Calculated properties

With vdW-DF-cx, we obtain for trigonal Hf3SSeTe4 (space group No. 156) (under biaxial strain of +1.6% in the (0001) plane) a DOS within ~0.2 eV of E_F of 0.166 states/eV per atom. Calculations on NpPd2Si2 (space group I4/mmm) with r²SCAN (remark: not the ground state) yield a DOS within ~0.2 eV of E_F of 0.722 states/eV per atom, a spin polarization ratio near the Fermi energy of 15.29 % and a highest spin moment of any atom of 3.676 μ_B. Calculations on orthorhombic Sr2Si3 (space group No. 63) (+2.4% biaxial strain in (001), no Poisson relaxation) with GGA-PBEsol yield a DOS within ~0.2 eV of E_F of 0.497 states/eV per atom, an E_strain of 9.326 meV/atom and an average of the two in-plane principal stresses (tension taken as positive) of 2.610 GPa. With M11-L, we obtain for trigonal TiMoTaC3 (space group No. 156) a DOS within ~0.2 eV of E_F of 0.424 states/eV per atom.